Computed values

HSE06 on r2SCAN geometries predicts that an O atom (bonded to 2 In and 1 Zn; 2.81 Å from the defect) at an O vacancy holding one H (charge -1; as H on metal; the missing O was bonded to 1 In, 1 Ga and 2 Zn; nearest metals Ga at 1.7 Å, Zn at 2.0 Å, Zn at 2.4 Å, In at 3.1 Å and Ga at 3.2 Å) in a-InGaZnO₄ (remark: such values missed their lab check; a learned potential made the glass; it may ionize in a larger cell; metals trap two of the electrons, and in HSE06 such forms are almost never as stable as charge +1; the sign means little, as η is near 1) has a ¹⁷O QCC (C_Q) of 5.59 MHz.